DFT results

Ca2Ni (space group R-3m, rhombohedral) / DFT (PBE) / magnetic moment 0.00 μB/atom